First-principles data

transition-state theory on r2SCAN+rVV10 gives MoCl5 adsorbed on a full inhibitor layer of HCOOH (bound by HCOOH + OH* → CHO2* + H2O; 4.1 per nm²), less one molecule per cell, on amorphous SiO2 with 4.1 OH per nm² (1.45 nm² cell, gas at 10 Pa) (remark: not checked against measurements; one patch of a glass that a learned potential made; the slab has a lower form; with estimated vibrations) a log10 θeq of the intact molecule at 400 °C, neglecting reactions of -6.7.